DFT results

MoSr₅O₈ (Pnnm, No. 58) by HSE06 hybrid DFT -> calculated VBM–CBM gap 2.91 eV
Fe2Mo3O12 (R-3c) by r2SCAN+U -> magnetization M 0.00 μB/atom
MoO₃ (P2₁3, No. 198) by r2SCAN+U -> mass per unit volume 3.47 g/cm3, decomposition energy (negative if stable) 28 meV atom⁻¹; vs experiment: MoO3 (molybdite, Pnma): density 4.72 g/cm³ (calculated from X-ray cell)
NbThB₄ (Cmmm, No. 65) by r2SCAN meta-GGA -> magnetization M 0.00 μB/atom
Ta₂Be₃N₄ (0001) surface (P6₃/mmc, No. 194) by r2SCAN meta-GGA -> E_vac − E_VBM 3.21 eV
La7AcZr6N14 (R-3), (3-1-24) surface by r2SCAN meta-GGA -> WF 1.71 eV
Al₂Ba₆Te₃O₁₈ (110) surface (Immm, No. 71) by r2SCAN meta-GGA -> E_vac − E_VBM 4.64 eV
Re₂GaO₆ (101̄1) surface (P3̄1m, No. 162) by r2SCAN meta-GGA -> r2SCAN-calculated energy of nondissociative adsorption of H₂ -0.24 eV
Cr₂ZnO₄ (100) surface (Fd3̄m, No. 227) by RPBE (remark: on (100), next to Cr and O) -> E_ads(dissociated H₂, adjacent fragments, RPBE) 0.50 eV
Al2Si2O7 (C2/c), interstitial F by r2SCAN, against HSE06's band edges -> donor level below the CBM 5.74 eV, acceptor energy level EA measured from the top of the valence band 1.93 eV, deepest defect transition level, from the nearer of the VBM and CBM 1.93 eV
Au2Ge5 (Pmma), (001) surface by learned potential, on a structure that it relaxed and DFT didn't -> OH adsorption energy E_ads by machine-learned force field (MLFF-optimised geometry, not re-optimised with DFT) 0.96 eV
Al₂Au₄Re₂Si (001) surface (I4/mmm, No. 139), slab: large by RPBE -> RPBE-calculated adsorption energy E_ads for COOH 0.15 eV, RPBE-calculated adsorption energy E_ads for HCOO -0.16 eV, RPBE adsorption energy difference (COOH minus HCOO) 0.31 eV